Simulation summary

[r²SCAN+rVV10] BC2N in Pm, monoclinic, orbitals: B C N: share of N p at the top of a free layer's filled states = 0.0 %, share of B s at the bottom of a free layer's empty states = 0.0 %, share of B p at the bottom of a free layer's empty states = 0.0 %, share of C s at the bottom of a free layer's empty states = 0.0 %, share of C p at the bottom of a free layer's empty states = 69 %, share of N s at the bottom of a free layer's empty states = 0.0 %